Computed values

PET-OMat-S (machine-learned potential) predicts that TaZrCo4Mo2 (P-4m2) has an elastic constant C44 of 74.08 GPa, a Poisson's ratio from the Hill-averaged bulk and shear moduli of 0.362, a polycrystalline longitudinal sound velocity of 4.845 km/s, a transverse wave speed cT in a polycrystalline solid of 2.251 km/s and a Debye temperature from elastic constants of 313.7 K.
MACE-MPA-0+D3(BJ) (machine-learned potential) predicts that indium aluminum selenide (InAl3Se4) (#186) has an elastic constant C44 of 12.90 GPa and a Poisson's ratio from the Hill-averaged bulk and shear moduli of 0.272.
LDA predicts that cadmium selenide (CdSe) (#194) (C2/m starting geometry) has an elastic constant C44 of 17.51 GPa and a Poisson's ratio from the Hill-averaged bulk and shear moduli of 0.389. Experiment gives CdSe (P63mc) a Poisson's ratio of 0.37.
MACE-MPA-0+D3(BJ) (machine-learned potential) predicts that YAlB2O6 (R-3) has an elastic constant C44 of 64.06 GPa, a Poisson's ratio from the Hill-averaged bulk and shear moduli of 0.298, a polycrystalline longitudinal sound velocity of 8.438 km/s, a transverse wave speed cT in a polycrystalline solid of 4.529 km/s and a Debye temperature from elastic constants of 703.7 K.
PET-OMAD-S (machine-learned potential) predicts that zirconium tantalum germanide (Zr5TaGe4) (#83) has an elastic constant C44 of 87.08 GPa, a Poisson's ratio from the Hill-averaged bulk and shear moduli of 0.256, a polycrystalline longitudinal sound velocity of 5.187 km/s, a transverse wave speed cT in a polycrystalline solid of 2.970 km/s and a Debye temperature from elastic constants of 372.2 K.
MACE-MPA-0 (machine-learned potential) gives scandium indium titanium selenide (Sc3In3TiSe8) (#166) an elastic constant C44 of 17.85 GPa, a Poisson's ratio from the Hill-averaged bulk and shear moduli of 0.212, a polycrystalline longitudinal sound velocity of 3.522 km/s, a transverse wave speed cT in a polycrystalline solid of 2.130 km/s and a Debye temperature from elastic constants of 234.9 K.
PET-MAD-S 1.6 (machine-learned potential) gives strontium palladium lithium arsenide (Sr2PdLiAs2) (#187) an elastic constant C44 of 30.31 GPa, a Poisson's ratio from the Hill-averaged bulk and shear moduli of 0.280, a polycrystalline longitudinal sound velocity of 4.235 km/s, a transverse wave speed cT in a polycrystalline solid of 2.340 km/s and a Debye temperature from elastic constants of 270.6 K.
MACE-MPA-0 (machine-learned potential) gives InCd2SbO6 (#146) an elastic constant C44 of 55.70 GPa, a Poisson's ratio from the Hill-averaged bulk and shear moduli of 0.318, a polycrystalline longitudinal sound velocity of 5.558 km/s, a transverse wave speed cT in a polycrystalline solid of 2.874 km/s and a Debye temperature from elastic constants of 407.3 K.